CaScAl3O7 in P-1 was studied in HSEsol, where its volume equals 13.2 Å3/atom.

Within r2SCAN, CaHf3O7 in R-3m, rhombohedral is found to have a modulus of rigidity of 80 GPa and an E of 205 GPa.

Sr4AgTe5 in P3m1, trigonal was studied in r2SCAN, where its bulk elastic modulus equals 34 GPa.

K4ZnO3 in Cc, monoclinic was studied in HSE06, where its computed smallest direct gap equals 3.01 eV.

Cs5BiO4 in C2/m was studied in the study of doping limits (r²SCAN+rVV10, against HSE06's band edges), where its n-type dopability limit below the conduction-band minimum (CBM) equals 0.48 eV.

ZrNiGe in Pnma was studied in r2SCAN, where its bulk elastic modulus equals 163 GPa.

Cs2MgH4 in I4/mmm, tetragonal was studied in r²SCAN+rVV10, where its bulk elastic modulus equals 20 GPa.

BiSc(BO3)2 in R-3 was studied in r2SCAN, where its total magnetic moment per atom equals 0.00 μB/atom.

Ba3Zr3O8 in P4/mmm, tetragonal was studied in r2SCAN, where its E_surf for the lowest-energy termination of the most easily formed face equals 0.40 J/m².

Within r2SCAN, HfPt2 in I4/mmm is found to have a modulus of rigidity of 59 GPa and an E of 161 GPa.

Within r2SCAN, Sc5Hf3 in Amm2 is found to have a volume of 23.6 Å3/atom.

the IrPdGa2(110) surface in Fm-3m, cubic was studied in r2SCAN, where its vacuum work function equals 4.86 eV.

the Cs2Ge2SiO7(001) surface in C2, monoclinic was studied in r²SCAN+rVV10, where its γ_surf equals 0.26 J/m².

Within r2SCAN, LiY5Al3 in P6_3/mcm, hexagonal is found to have a density of 3.81 g cm⁻³, a decomposition energy (negative if stable) of 34 meV per atom, a cohesive energy per atom of 3.98 eV per atom and an electronic DOS g(E_F) of 0.69 per eV per atom.

La4V3SiO16 in C2, monoclinic was studied in r²SCAN+U, where its density equals 4.57 g cm⁻³ and its decomposition energy (negative if stable) equals 60 meV per atom.

A Sb_Te center in Cs2CuNbOTe3 in P2_1/c, monoclinic was studied in derived from HSE06, and from the study of a defect (r²SCAN, against HSE06's band edges, with one trapped carrier's self-interaction removed), where its energy distance of the dopant acceptor level from the valence or conduction band edge, whichever is closer equals 0.85 eV.

FeNi2Rh in P4/mmm, tetragonal was studied in r2SCAN, where its computed energy gap equals 0.00 eV.

RbAsSeS5 in Pmn21 was studied in r²SCAN+rVV10, where its modulus of rigidity equals 3 GPa and its E equals 9 GPa.

Within r2SCAN, BaY4Pt5 in Pnma, orthorhombic is found to have a total magnetic moment per atom of 0.00 μB/atom.

Bi4Se5S in Cm, monoclinic (nonmagnetic calculation) was studied in r²SCAN+rVV10, where its density equals 7.06 g cm⁻³ and its cohesive energy per atom equals 3.03 eV per atom.

the La2Ta2O7Cl2(100) surface in C2/m, monoclinic was studied in r2SCAN, where its depth of the valence band maximum below the vacuum level in semilocal DFT equals 8.04 eV and its electron affinity χ from a semilocal functional equals 4.49 eV.

the YMg4Cu(110) surface in Cmmm, orthorhombic was studied in RPBE, where its DFT (RPBE) adsorption energy for H* equals -0.17 eV.

the ErPt5Ga2(001) surface in I4/mmm, tetragonal was studied in r2SCAN, where its γ_surf equals 1.31 J/m².

NaLa(O2)2 in I4_1/amd, tetragonal was studied in r2SCAN, where its volume equals 13.0 Å3/atom.

the zirconia(010) surface in Pbcn, orthorhombic was studied in r2SCAN, where its ionization potential (IP) equals 7.32 eV.

Within r²SCAN+rVV10, NbReO6 in P-1 is found to have a bulk elastic modulus of 78 GPa.

the wurtzite-derived zinc antimony nitride(010) surface in Cmc2_1, orthorhombic was studied in r²SCAN+rVV10, where its γ_surf equals 1.54 J/m².

Within r2SCAN, Ba2AgSi3 in Fddd, orthorhombic is found to have a bulk elastic modulus of 55 GPa.

Within r2SCAN, CaGaAlO4 in Imma, orthorhombic is found to have a computed energy gap of 3.90 eV.

Within r2SCAN, Sc6GeSe5 in C2/m, monoclinic is found to have a volume of 20.6 Å3/atom.

Co2MnS4 in Fd-3m was studied in r2SCAN, where its volume equals 16.0 Å3/atom.

Pb21CoV6O28(PO4)7 in R3 was studied in r²SCAN+rVV10, where its total magnetic moment per atom equals 0.00 μB/atom.